Calculated properties

TiVO4(OH) (P2_1/c) by r²SCAN+U → magnetic moment per atom 0.00 μB/atom
Y5Pd3 (P6_3/mcm) by DFT (r2SCAN) → magnetic moment per atom 0.00 μB/atom
TiFe4Co4 (I4/mmm) by DFT (r2SCAN) → magnetic moment per atom 1.89 μB/atom
Ni3Se8 (R-3) by DFT (r2SCAN) (remark: the magnetic order is undecided) → magnetic moment per atom 0.09 μB/atom
InZrTe (P4/nmm) by r²SCAN+rVV10 → magnetic moment per atom 0.00 μB/atom
Ba16TiOsW6O40 (P1) by DFT (r2SCAN) → magnetic moment per atom 0.00 μB/atom
Dy2CuGa2O7 (Pnnm) by DFT (r2SCAN) (remark: 4f moments left out) → magnetic moment per atom 0.00 μB/atom
In16Se7S16F (Pm) by HSEsol → magnetic moment per atom 0.00 μB/atom